DFT results

## BaPb2Cl6 (P-31m, trigonal)
r²SCAN + spin-orbit coupling results
spin splitting of the valence band: 0.00 meV
valence-band spin-splitting strength αv: 0.00 eV Å
CB spin splitting: 0.00 meV
spin-splitting parameter α of the conduction band: 0.00 eV Å

## Ca4P2Se (Fd-3m, cubic)
r²SCAN + spin-orbit coupling results
spin splitting of the valence band: 0.00 meV
valence-band spin-splitting strength αv: 0.00 eV Å
CB spin splitting: 0.00 meV
spin-splitting parameter α of the conduction band: 0.00 eV Å

## BaYAgF6 (P-31c, trigonal)
r²SCAN + spin-orbit coupling results
spin splitting of the valence band: 0.00 meV
valence-band spin-splitting strength αv: 0.00 eV Å
CB spin splitting: 0.00 meV
spin-splitting parameter α of the conduction band: 0.00 eV Å

## Cs2CaHgCl6 (Fm-3m, cubic)
r²SCAN + spin-orbit coupling results
spin splitting of the valence band: 0.00 meV
valence-band spin-splitting strength αv: 0.00 eV Å
CB spin splitting: 0.00 meV
spin-splitting parameter α of the conduction band: 0.00 eV Å

## Cs2P2S6 (Immm, orthorhombic)
r²SCAN + spin-orbit coupling results
spin splitting of the valence band: 0.00 meV
valence-band spin-splitting strength αv: 0.00 eV Å
CB spin splitting: 0.00 meV
spin-splitting parameter α of the conduction band: 0.00 eV Å

## YIn(AsO4)2 (I-4m2)
r²SCAN + spin-orbit coupling results
spin splitting of the valence band: 0.00 meV
CB spin splitting: 0.00 meV

## SrLa2ThN4 (Fmm2, orthorhombic)
r²SCAN + spin-orbit coupling results
spin splitting of the valence band: 18 meV
valence-band spin-splitting strength αv: 0.19 eV Å
CB spin splitting: 0.00 meV

## K3(HF)2(HSO4)(SO4) (C2, monoclinic)
r²SCAN + spin-orbit coupling results
spin splitting of the valence band: 2 meV
CB spin splitting: 0.00 meV

## Rb2Sc2TiS6 (C2/m, monoclinic)
r²SCAN + spin-orbit coupling results
spin splitting of the valence band: 0.00 meV
valence-band spin-splitting strength αv: 0.00 eV Å
CB spin splitting: 0.00 meV
spin-splitting parameter α of the conduction band: 0.00 eV Å

## Cs3NbTeS3 (R3m, rhombohedral)
r²SCAN + spin-orbit coupling results
spin splitting of the valence band: 25 meV
valence-band spin-splitting strength αv: 0.11 eV Å
CB spin splitting: 0.00 meV

## LiY4AgO8 (Cmmm, orthorhombic)
r²SCAN + spin-orbit coupling results
spin splitting of the valence band: 0.00 meV
valence-band spin-splitting strength αv: 0.00 eV Å
CB spin splitting: 0.00 meV
spin-splitting parameter α of the conduction band: 0.00 eV Å

## Rb2SbB3O8 (P21/c, monoclinic)
r²SCAN + spin-orbit coupling results
spin splitting of the valence band: 0.00 meV
valence-band spin-splitting strength αv: 0.00 eV Å
CB spin splitting: 0.00 meV
spin-splitting parameter α of the conduction band: 0.00 eV Å

## calcium zirconium trioxide (I4/mcm, tetragonal)
r²SCAN + spin-orbit coupling results
spin splitting of the valence band: 0.00 meV
valence-band spin-splitting strength αv: 0.00 eV Å
CB spin splitting: 0.00 meV
spin-splitting parameter α of the conduction band: 0.00 eV Å

## AgVO2F2 (P21/m)
r²SCAN + spin-orbit coupling results
spin splitting of the valence band: 0.00 meV
valence-band spin-splitting strength αv: 0.00 eV Å
CB spin splitting: 0.00 meV
spin-splitting parameter α of the conduction band: 0.00 eV Å

## C26H31NO4 (P1, triclinic)
r²SCAN + spin-orbit coupling results
spin splitting of the valence band: 0.00 meV
CB spin splitting: 0.00 meV

## ZnAlON (Pca21, orthorhombic)
r²SCAN + spin-orbit coupling results
spin splitting of the valence band: 28 meV
CB spin splitting: 0.00 meV

## AgCd2PaO6 (C2/m)
r²SCAN + spin-orbit coupling results
spin splitting of the valence band: 0.00 meV
valence-band spin-splitting strength αv: 0.00 eV Å
CB spin splitting: 0.00 meV
spin-splitting parameter α of the conduction band: 0.00 eV Å

## LaAg3P2S8 (C2/c)
r²SCAN + spin-orbit coupling results
spin splitting of the valence band: 0.00 meV
valence-band spin-splitting strength αv: 0.00 eV Å
CB spin splitting: 0.00 meV
spin-splitting parameter α of the conduction band: 0.00 eV Å

## TlAg2GaF6 (R-3, rhombohedral)
r²SCAN + spin-orbit coupling results
spin splitting of the valence band: 0.00 meV
valence-band spin-splitting strength αv: 0.00 eV Å
CB spin splitting: 0.00 meV
spin-splitting parameter α of the conduction band: 0.00 eV Å

## C4H12Cl4S2Sn (P21/c)
r²SCAN + spin-orbit coupling results
spin splitting of the valence band: 0.00 meV
valence-band spin-splitting strength αv: 0.00 eV Å
CB spin splitting: 0.00 meV
spin-splitting parameter α of the conduction band: 0.00 eV Å

## C11H11AgN2O3S (P-1)
r²SCAN + spin-orbit coupling results
spin splitting of the valence band: 0.00 meV
valence-band spin-splitting strength αv: 0.00 eV Å
CB spin splitting: 0.00 meV
spin-splitting parameter α of the conduction band: 0.00 eV Å

## Rb5O2F (Cmcm, orthorhombic)
r²SCAN + spin-orbit coupling results
spin splitting of the valence band: 0.00 meV
valence-band spin-splitting strength αv: 0.00 eV Å
CB spin splitting: 0.00 meV
spin-splitting parameter α of the conduction band: 0.00 eV Å

## Cs2Ca2US6 (C2/m, monoclinic)
r²SCAN + spin-orbit coupling results
spin splitting of the valence band: 0.00 meV
valence-band spin-splitting strength αv: 0.00 eV Å
CB spin splitting: 0.00 meV
spin-splitting parameter α of the conduction band: 0.00 eV Å

## AgZnAsO4 (I-4)
r²SCAN + spin-orbit coupling results
spin splitting of the valence band: 38 meV
CB spin splitting: 0.00 meV